Q: What does r²SCAN+U give for monoclinic Ag2NiSnF8 (P2/m, No. 10)?
A: The magnetic moment is 0.00 μB per atom.

Q: What does r2SCAN give for orthorhombic Cu7Ag (Cmmm, No. 65)?
A: The Cu 3d electron count per atom (filled states) is 9.8, the Cu 3d-band center vs. E_F (occupied states) is -2.89 eV, the Ag 4d electron count per atom (filled states) is 9.8 and the Ag 4d-band center vs. E_F (occupied states) is -5.55 eV.

Q: What does r²SCAN+U+rVV10 give for monoclinic CdMnH2Cl8 (C2/m, No. 12)?
A: The Cd 4d electron count per atom (filled states) is 10, the Cd 4d-band center vs. VBM (occupied states) is -7.01 eV, the Mn 3d electron count per atom (filled states) is 5.0, the Mn 3d-band center vs. VBM (occupied states) is -4.02 eV, the H 1s electron count per atom (filled states) is 0.5 and the H 1s-band center vs. VBM (occupied states) is -5.35 eV.

Q: What does r2SCAN give for orthorhombic Sc3NiSi3 (Pnma, No. 62)?
A: The ρλ along the worst axis is 37.5 ×10⁻¹⁶ Ω m² and the spin polarisation of the current is 5 %.

Q: What does r2SCAN give for orthorhombic BaCrO4 (barium chromate) (Cmcm, No. 63)?
A: The electron effective mass is 1.70 mₑ.

Q: What does r²SCAN+rVV10 give for rhombohedral Y8BTe4Se3 (R-3m, No. 166)?
A: The wavelength of the dip in reflectivity is 410 nm and the R_min at the reflectivity dip is 21 %.

Task: estimate the r²SCAN+rVV10 result for CsAsS2 (C2/c).
Answer: mean Cs Bader volume 40.2 Å^3, mean As Bader volume 24.3 Å^3 and mean S Bader volume 32.9 Å^3

Task: estimate the r²SCAN+rVV10 result for trigonal WMo2Te2S4 (P3m1, No. 156).
Answer: mean Bader charge on tungsten atoms 1.49 e, mean Bader charge on molybdenum atoms 0.96 e, mean Bader charge on tellurium atoms -0.27 e and mean Bader charge on sulfur atoms -0.72 e

Task: estimate the r²SCAN+rVV10 result for C24H28B2N16O2Sr (P-1).
Answer: effective electron mass at 9° to the ab-plane normal 4.7 mₑ, m_e* at 12° from the (010) plane normal 9.5 mₑ and electron effective mass in a direction tilted 12 degrees from the a axis 13 mₑ

Task: estimate the r2SCAN result for trigonal AgPdV2S4 (P-3m1, No. 164).
Answer: Ag 4d partial density of states at the Fermi level per eV per Ag atom 0.011, Pd 4d partial density of states at the Fermi level per eV per Pd atom 0.81, V 3d partial density of states at the Fermi level per eV per V atom 0.94 and S 3p partial density of states at the Fermi level per eV per S atom 0.12

Q: What does HSE06 give for cubic KAg7Br12 (Im-3, No. 204)?
A: The calculated band gap is 0.00 eV.

Q: What does r2SCAN give for monoclinic Pd8AlBi2 (C2/m, No. 12)?
A: The bare Drude plasma energy is 4.22 eV, the minimum principal-axis bare plasma energy ħω_p,min is 4.00 eV, the plasmonic quality factor −ε_1/ε_2 at 633 nm is 0.40, the solar absorptance of an opaque sample is 36 %, the visible light transmission (VLT) through a 10 nm film is 25 % and the hyperbolic bandwidth is 0.00 eV.